At the rSCAN level, K3NaOBr2 (I4mm) (remark: doubtful: it includes the strain energy of another functional's geometry) shows a mixing enthalpy with respect to I4/mmm K4OBr2 and I4/mmm Na4OBr2 of 44.97 meV per atom.
According to MACE-MPA-0 (machine-learned potential), LiFeN (Pmn21) has a cell volume per atom of 10.0 Å³/atom.